Task: estimate the transition-state theory on rev-vdW-DF2//r2SCAN+rVV10 (no better than guessing on published processes) result for the initial uptake of MoCl5 with no inhibitor on bare Mo(110) versus β-Si3N4(0001) with 6.0 Si-H and 6.0 NH per nm² (gas-phase precursor at a pressure of 10 Pa) (remark: this method missed its lab check on sticking probabilities; first steps on ideal surfaces, not a film's selectivity; this approach missed its lab check on selectivity; uptake on H-terminated Si3N4 is rough; uptake on Mo(110) may be too high).
Answer: log10 of the uptake rate on Mo(110) over that on H-terminated Si3N4 at 250 °C 10.7, log10 of the uptake rate on Mo(110) over that on H-terminated Si3N4 at 400 °C 9.2 and log10 of the uptake rate on Mo(110) over that on H-terminated Si3N4 at 550 °C 8.2